Calculations on cubic perovskite YAlO$_3$ (Pm$\bar{3}$m) with DFT (PBE) yield a hole effective mass (harmonic mean over directions) of 0.748 m0, an isotropic shear modulus μ (Hill approximation) of 137.7 GPa, a Young's modulus (Voigt–Reuss–Hill average) of 336.5 GPa, a second-order elastic constant C$_{11}$ of 368.7 GPa and a second-order elastic constant C$_{12}$ of 117.8 GPa.
With r2SCAN+rVV10, we obtain for ZrHf$_2$S$_4$Se$_2$ (P3m1) (under biaxial strain of +1% in the (0001) plane) a hole effective mass (harmonic mean over directions) of 0.406 m0.
Calculations on MgZnSi$_2$O$_6$ (Cm) (+2% [010] uniaxial strain) with DFT (PBEsol) (remark: doubtful) yield a hole effective mass (harmonic mean over directions) of 2.323 m0.
Calculations on YSc2AlN4 (Pm) with DFT (PBE) yield a hole effective mass (harmonic mean over directions) of 0.533 m0.